Computed values

CdZn2SSe2 (010) (space group Cm), 4.1 Å thick layer; PET-OMAD-S (machine-learned potential); surface energy σ: 0.3 J/m²